{"compound": "HfMoAl", "space_group": "Amm2, #38", "method": "r²SCAN", "absorptive part of the interband relative permittivity at 3 eV": 17, "absorptive part of the interband relative permittivity at 5 eV": 8.8}
{"compound": "La2FeAuC", "space_group": "P4/mmm", "method": "r²SCAN", "absorptive part of the interband relative permittivity at 3 eV": 7.5, "absorptive part of the interband relative permittivity at 5 eV": 7.8}
{"compound": "Cr3Si-type Mo3Os", "method": "r²SCAN", "absorptive part of the interband relative permittivity at 0.5 eV": 188, "absorptive part of the interband relative permittivity at 0.75 eV": 131, "absorptive part of the interband relative permittivity at 1 eV": 64, "absorptive part of the interband relative permittivity at 1.25 eV": 50, "absorptive part of the interband relative permittivity at 1.5 eV": 43, "absorptive part of the interband relative permittivity at 2 eV": 35}
{"compound": "HfTiFe2", "space_group": "Fm-3m", "method": "r²SCAN", "absorptive part of the interband relative permittivity at 3 eV": 29, "absorptive part of the interband relative permittivity at 5 eV": 12}
{"compound": "RuPt2", "space_group": "Immm, #71", "method": "r²SCAN", "absorptive part of the interband relative permittivity at 0.5 eV": 141, "absorptive part of the interband relative permittivity at 0.75 eV": 89, "absorptive part of the interband relative permittivity at 1 eV": 64, "absorptive part of the interband relative permittivity at 1.25 eV": 61, "absorptive part of the interband relative permittivity at 1.5 eV": 55, "absorptive part of the interband relative permittivity at 2 eV": 34}
{"compound": "ErNiC2", "space_group": "Amm2, #38", "method": "r²SCAN", "absorptive part of the interband relative permittivity at 3 eV": 8.3, "absorptive part of the interband relative permittivity at 5 eV": 5.5}
{"compound": "RhPdZnIn", "space_group": "Pmmm, #47", "method": "r²SCAN", "absorptive part of the interband relative permittivity at 0.5 eV": 59, "absorptive part of the interband relative permittivity at 0.75 eV": 41, "absorptive part of the interband relative permittivity at 1 eV": 27, "absorptive part of the interband relative permittivity at 1.25 eV": 21, "absorptive part of the interband relative permittivity at 1.5 eV": 19, "absorptive part of the interband relative permittivity at 2 eV": 16}
{"compound": "Y4CuPSe2", "space_group": "P2/m, #10", "method": "r²SCAN", "absorptive part of the interband relative permittivity at 3 eV": 7.8, "absorptive part of the interband relative permittivity at 5 eV": 7.0}
{"compound": "Sr3In4Bi4", "space_group": "Immm, #71", "method": "r2SCAN+rVV10", "absorptive part of the interband relative permittivity at 3 eV": 16, "absorptive part of the interband relative permittivity at 5 eV": 5.3}
{"compound": "Mn2C", "space_group": "P-31m, #162", "method": "r²SCAN", "absorptive part of the interband relative permittivity at 0.5 eV": 66, "absorptive part of the interband relative permittivity at 0.75 eV": 35, "absorptive part of the interband relative permittivity at 1 eV": 27, "absorptive part of the interband relative permittivity at 1.25 eV": 23, "absorptive part of the interband relative permittivity at 1.5 eV": 22, "absorptive part of the interband relative permittivity at 2 eV": 18}
{"compound": "YSc2Au6", "space_group": "C2/m, #12", "method": "r²SCAN", "absorptive part of the interband relative permittivity at 3 eV": 12, "absorptive part of the interband relative permittivity at 5 eV": 11}
{"compound": "TiMn2AlC2", "space_group": "P63/mmc, #194", "method": "r²SCAN", "absorptive part of the interband relative permittivity at 0.5 eV": 29, "absorptive part of the interband relative permittivity at 0.75 eV": 23, "absorptive part of the interband relative permittivity at 1 eV": 29, "absorptive part of the interband relative permittivity at 1.25 eV": 24, "absorptive part of the interband relative permittivity at 1.5 eV": 23, "absorptive part of the interband relative permittivity at 2 eV": 23}
{"compound": "RhPdPt2", "space_group": "R-3m, #166", "method": "r²SCAN", "absorptive part of the interband relative permittivity at 3 eV": 12, "absorptive part of the interband relative permittivity at 5 eV": 4.4}
{"compound": "Ca3AuAl3Si2", "space_group": "P-62m", "method": "r²SCAN", "absorptive part of the interband relative permittivity at 0.5 eV": 9.1, "absorptive part of the interband relative permittivity at 0.75 eV": 5.1, "absorptive part of the interband relative permittivity at 1 eV": 6.2, "absorptive part of the interband relative permittivity at 1.25 eV": 21, "absorptive part of the interband relative permittivity at 1.5 eV": 37, "absorptive part of the interband relative permittivity at 2 eV": 29}
{"compound": "Ca2AuGa3Al4", "space_group": "P-4m2", "method": "r²SCAN", "absorptive part of the interband relative permittivity at 3 eV": 23, "absorptive part of the interband relative permittivity at 5 eV": 5.7}
{"compound": "Ti6CO2N3", "space_group": "C2/m", "method": "r²SCAN", "absorptive part of the interband relative permittivity at 3 eV": 3.7, "absorptive part of the interband relative permittivity at 5 eV": 6.3}
{"compound": "Y3Co4B4C3", "space_group": "I4/mmm, #139", "method": "r²SCAN", "absorptive part of the interband relative permittivity at 3 eV": 10, "absorptive part of the interband relative permittivity at 5 eV": 6.1}
{"compound": "LaYIrPd", "space_group": "F-43m, #216", "method": "r²SCAN", "absorptive part of the interband relative permittivity at 3 eV": 12, "absorptive part of the interband relative permittivity at 5 eV": 8.2}
{"compound": "Y2Ni3AlSi4", "space_group": "P-4m2, #115", "method": "r²SCAN", "absorptive part of the interband relative permittivity at 3 eV": 14, "absorptive part of the interband relative permittivity at 5 eV": 9.0}
{"compound": "Bi3AsSe2", "space_group": "C2/c, #15", "method": "r2SCAN+rVV10", "absorptive part of the interband relative permittivity at 3 eV": 9.7, "absorptive part of the interband relative permittivity at 5 eV": 2.0}
{"compound": "Zn2In", "space_group": "P63/mmc, #194", "method": "r²SCAN", "absorptive part of the interband relative permittivity at 0.5 eV": 221, "absorptive part of the interband relative permittivity at 0.75 eV": 126, "absorptive part of the interband relative permittivity at 1 eV": 97, "absorptive part of the interband relative permittivity at 1.25 eV": 57, "absorptive part of the interband relative permittivity at 1.5 eV": 36, "absorptive part of the interband relative permittivity at 2 eV": 20}
{"compound": "CrMn2SbN", "space_group": "P4/mmm, #123", "method": "r²SCAN", "absorptive part of the interband relative permittivity at 0.5 eV": 41, "absorptive part of the interband relative permittivity at 0.75 eV": 21, "absorptive part of the interband relative permittivity at 1 eV": 22, "absorptive part of the interband relative permittivity at 1.25 eV": 20, "absorptive part of the interband relative permittivity at 1.5 eV": 19, "absorptive part of the interband relative permittivity at 2 eV": 24}
{"compound": "TbPdGe2", "space_group": "Immm, #71", "method": "r²SCAN", "absorptive part of the interband relative permittivity at 3 eV": 14, "absorptive part of the interband relative permittivity at 5 eV": 9.3}
{"compound": "Au2HfGa", "space_group": "I4/mmm, #139", "method": "r²SCAN", "absorptive part of the interband relative permittivity at 0.5 eV": 28, "absorptive part of the interband relative permittivity at 0.75 eV": 31, "absorptive part of the interband relative permittivity at 1 eV": 39, "absorptive part of the interband relative permittivity at 1.25 eV": 40, "absorptive part of the interband relative permittivity at 1.5 eV": 32, "absorptive part of the interband relative permittivity at 2 eV": 21}